According to binary-encounter-Bethe (BEB) theory on Hartree-Fock orbitals with an ωB97M-V threshold, gaseous YPhCl2 (name: dichloro(phenyl)yttrium) (remark: not checked against measurements) has a σ_ion (total, electron impact, 70 eV) of 22.6 Å², a σ_ion (total, electron impact, 100 eV) of 21.8 Å², a σ_ion (total, electron impact, 200 eV) of 17.1 Å², a σ_ion (total, electron impact, 500 eV) of 9.92 Å² and a σ_ion (total, electron impact, 1000 eV) of 5.99 Å².
At the binary-encounter-Bethe (BEB) theory on Hartree-Fock orbitals with an ωB97M-V threshold level, gaseous CoEt(CO)4 (name: tetracarbonyl(ethyl)cobalt) (remark: not checked against measurements; its ionization threshold is unsure) shows a σ_ion (total, electron impact, 70 eV) of 17.3 Å², a σ_ion (total, electron impact, 100 eV) of 17.9 Å², a σ_ion (total, electron impact, 200 eV) of 15.8 Å², a σ_ion (total, electron impact, 500 eV) of 10.1 Å² and a σ_ion (total, electron impact, 1000 eV) of 6.39 Å².
At the binary-encounter-Bethe (BEB) theory on G0W0 levels//ωB97X-D3(BJ) level, gaseous Pt(PF3)4 (name: tetrakis(trifluorophosphine)platinum) (remark: not checked against measurements) shows a σ_ion (total, electron impact, 70 eV) of 27.8 Å², a σ_ion (total, electron impact, 100 eV) of 29.2 Å², a σ_ion (total, electron impact, 200 eV) of 26.1 Å², a σ_ion (total, electron impact, 500 eV) of 17.0 Å² and a σ_ion (total, electron impact, 1000 eV) of 10.7 Å².
At the binary-encounter-Bethe (BEB) theory on G0W0 levels//ωB97X-D3(BJ) level, gaseous ZnF (name: zinc monofluoride) (remark: not checked against measurements) shows a σ_ion (total, electron impact, 70 eV) of 4.39 Å², a σ_ion (total, electron impact, 100 eV) of 4.58 Å², a σ_ion (total, electron impact, 200 eV) of 4.26 Å², a σ_ion (total, electron impact, 500 eV) of 3.00 Å² and a σ_ion (total, electron impact, 1000 eV) of 2.00 Å².
At the binary-encounter-Bethe (BEB) theory on G0W0 levels//ωB97X-D3(BJ) level, gaseous Nb(NtBu)Br2 (name: dibromo(tert-butylimido)niobium) (remark: not checked against measurements) shows a σ_ion (total, electron impact, 70 eV) of 27.2 Å², a σ_ion (total, electron impact, 100 eV) of 26.0 Å², a σ_ion (total, electron impact, 200 eV) of 20.1 Å², a σ_ion (total, electron impact, 500 eV) of 11.6 Å² and a σ_ion (total, electron impact, 1000 eV) of 6.95 Å².
According to binary-encounter-Bethe (BEB) theory on G0W0 levels//ωB97X-D3(BJ), gaseous Zn(iPr)2 (name: diisopropylzinc) (remark: not checked against measurements) has a σ_ion (total, electron impact, 70 eV) of 21.3 Å², a σ_ion (total, electron impact, 100 eV) of 20.8 Å², a σ_ion (total, electron impact, 200 eV) of 16.9 Å², a σ_ion (total, electron impact, 500 eV) of 10.2 Å² and a σ_ion (total, electron impact, 1000 eV) of 6.34 Å².
At the binary-encounter-Bethe (BEB) theory on Hartree-Fock orbitals with an ωB97M-V threshold level, gaseous La(NH2)(OiPr)2 (name: amidodiisopropoxolanthanum) (remark: not checked against measurements) shows a σ_ion (total, electron impact, 70 eV) of 26.9 Å², a σ_ion (total, electron impact, 100 eV) of 26.5 Å², a σ_ion (total, electron impact, 200 eV) of 21.4 Å², a σ_ion (total, electron impact, 500 eV) of 12.7 Å² and a σ_ion (total, electron impact, 1000 eV) of 7.71 Å².
At the binary-encounter-Bethe (BEB) theory on G0W0 levels//ωB97X-D3(BJ) level, gaseous BBr3(NCMe) (name: (acetonitrile)tribromoboron) (remark: not checked against measurements) shows a σ_ion (total, electron impact, 70 eV) of 22.1 Å², a σ_ion (total, electron impact, 100 eV) of 20.8 Å², a σ_ion (total, electron impact, 200 eV) of 15.7 Å², a σ_ion (total, electron impact, 500 eV) of 8.88 Å² and a σ_ion (total, electron impact, 1000 eV) of 5.30 Å².
At the binary-encounter-Bethe (BEB) theory on G0W0 levels//ωB97X-D3(BJ) level, gaseous Ir(SiH3)(CO) (name: carbonyl(silyl)iridium) (remark: not checked against measurements) shows a σ_ion (total, electron impact, 70 eV) of 15.5 Å², a σ_ion (total, electron impact, 100 eV) of 14.8 Å², a σ_ion (total, electron impact, 200 eV) of 11.7 Å², a σ_ion (total, electron impact, 500 eV) of 6.84 Å² and a σ_ion (total, electron impact, 1000 eV) of 4.14 Å².
At the binary-encounter-Bethe (BEB) theory on G0W0 levels//ωB97X-D3(BJ) level, gaseous SiF3(NEtMe) (name: (ethylmethylamino)trifluorosilane) (remark: not checked against measurements) shows a σ_ion (total, electron impact, 70 eV) of 15.6 Å², a σ_ion (total, electron impact, 100 eV) of 15.9 Å², a σ_ion (total, electron impact, 200 eV) of 13.4 Å², a σ_ion (total, electron impact, 500 eV) of 8.31 Å² and a σ_ion (total, electron impact, 1000 eV) of 5.15 Å².
According to binary-encounter-Bethe (BEB) theory on Hartree-Fock orbitals with an ωB97M-V threshold, gaseous SeH(OSiMe3) (name: hydrido(trimethylsiloxo)selenium) (remark: not checked against measurements) has a σ_ion (total, electron impact, 70 eV) of 17.1 Å², a σ_ion (total, electron impact, 100 eV) of 16.6 Å², a σ_ion (total, electron impact, 200 eV) of 13.0 Å², a σ_ion (total, electron impact, 500 eV) of 7.53 Å² and a σ_ion (total, electron impact, 1000 eV) of 4.54 Å².
At the binary-encounter-Bethe (BEB) theory on G0W0 levels//ωB97X-D3(BJ) level, gaseous C(OH) (name: hydroxocarbon) (remark: not checked against measurements) shows a σ_ion (total, electron impact, 70 eV) of 3.83 Å², a σ_ion (total, electron impact, 100 eV) of 3.84 Å², a σ_ion (total, electron impact, 200 eV) of 3.19 Å², a σ_ion (total, electron impact, 500 eV) of 1.95 Å² and a σ_ion (total, electron impact, 1000 eV) of 1.20 Å².